1. Y diffusion along the (10-11)[1-210] symmetric tilt grain boundary in hcp Ru: DFT (r2SCAN) (remark: this method missed its lab check) migration energy of the Y–vacancy pair on Ru sites along [1-210] 2.50 eV, migration energy of the Y–vacancy pair on Ru sites along [10-1-2] 3.23 eV